We ran DD-PBE0 on HSE06 geometries on Zn on Si's site in zinc-blende SiGe in F-43m (an ordered alloy, charge 0, spin 1, about C3v symmetry, nucleus: Si with 4 Ge at 2.40 Å, 6.04 Å from the atom with the most spin, mean of 6 alike) (remark: probably depends on the cell's size; the isotropic part lacks core polarization) and found that its isotropic hyperfine constant a(²⁹Si) is -0.97 MHz and its b(²⁹Si) (A∥ = a + 2b) is -1.04 MHz.
When arsenic substituting for silicon next to magnesium substituting for silicon in 4H-SiC (4H polytype, charge +1, spin 1, on the hexagonal site of Si and the quasi-cubic site of Si, about Cs symmetry, nucleus: Si with 4 C at 1.86 to 1.90 Å, 1.86 Å from the atom with the most spin) is calculated with DD-PBE0 on HSE06 geometries (remark: the isotropic part lacks core polarization), the isotropic hyperfine constant a(²⁹Si) is 13.2 MHz and the b(²⁹Si) (A∥ = a + 2b) is 0.10 MHz.
When hafnium substituting for silicon next to zirconium substituting for silicon in alpha-quartz SiO₂ (charge +1, spin 1/2, about C1 symmetry, nucleus: Si with 4 O at 1.61 Å, 4.21 Å from the atom with the most spin) is calculated with r2SCAN on HSE06 geometries (remark: the isotropic part lacks core polarization), the isotropic hyperfine constant a(²⁹Si) is -0.62 MHz and the b(²⁹Si) (A∥ = a + 2b) is -0.27 MHz.
When interstitial Ti in diamond cubic Si in Fd-3m (charge 0, spin 1, about C3v symmetry, nucleus: Si with 4 Si at 2.36 Å, 5.96 Å from the atom with the most spin, mean of 3 alike) is calculated with r2SCAN on HSE06 geometries (remark: the ground state is unsure; the isotropic part lacks core polarization), the isotropic hyperfine constant a(²⁹Si) is 4.08 MHz and the b(²⁹Si) (A∥ = a + 2b) is -0.10 MHz.
When carbon substituting for silicon next to titanium substituting for silicon in beta-Si₃N₄ in P6₃/m, no. 176 (charge +1, spin 1/2, about C1 symmetry, nucleus: Si with 4 N at 1.72 to 1.73 Å, 1.72 Å from the atom with the most spin, the lower in isotropic coupling's size of 2 such) is calculated with r2SCAN on HSE06 geometries (remark: the isotropic part lacks core polarization), the isotropic hyperfine constant a(²⁹Si) is 30.8 MHz and the b(²⁹Si) (A∥ = a + 2b) is 0.69 MHz.
We ran r2SCAN on HSE06 geometries on yttrium substituting for zirconium in zircon-type ZrSiO₄ (charge 0, spin 1/2, about C1 symmetry, nucleus: Si with 4 O at 1.61 to 1.66 Å, 2.93 Å from the atom with the most spin) (remark: the defect's images may have set the spin's place; the isotropic part lacks core polarization) and found that its isotropic hyperfine constant a(²⁹Si) is 13.8 MHz and its b(²⁹Si) (A∥ = a + 2b) is -0.50 MHz.
When phosphorus substituting for silicon next to the hydrogen interstitial in tetragonal HfSiO₄ in I4₁/amd, no. 141 (charge -1, spin 1/2, about C1 symmetry, nucleus: Si with 4 O at 1.63 to 1.64 Å, 3.32 Å from the atom with the most spin) is calculated with DD-PBE0 on HSE06 geometries (remark: this charge is never the stable one; the isotropic part lacks core polarization), the isotropic hyperfine constant a(²⁹Si) is 2.63 MHz and the b(²⁹Si) (A∥ = a + 2b) is -1.12 MHz.
We ran DD-PBE0 on HSE06 geometries on aluminum substituting for silicon next to boron substituting for silicon in orthorhombic Si₂N₂O in Cmc2₁, no. 36 (charge -1, spin 1/2, about C1 symmetry, nucleus: Si with 1 O at 1.62 Å and 3 N at 1.70 to 1.77 Å, 1.77 Å from the atom with the most spin) (remark: the isotropic part lacks core polarization) and found that its isotropic hyperfine constant a(²⁹Si) is 32.2 MHz and its b(²⁹Si) (A∥ = a + 2b) is 0.39 MHz.